Calculated properties

2H-MoTe2 (P63/mmc) with Sb on 2.08% of the Te sites (5.4×10²⁰ cm⁻³), bulk layered crystal, periodic array of neutral dopants, at the undoped r2SCAN+rVV10 lattice, no spin-orbit coupling | r²SCAN on r²SCAN+rVV10 geometries (remark: not checked against measurements) | number of free holes contributed by each dopant atom: 1
Be-doped AlSb (F-43m, 5.4×10²⁰ cm⁻³, 3.12% of Al sites substituted), periodic array of neutral dopants, at the undoped r2SCAN+rVV10 lattice, no spin-orbit coupling | LAK on r²SCAN geometries (remark: not checked against measurements) | number of free holes contributed by each dopant atom: 1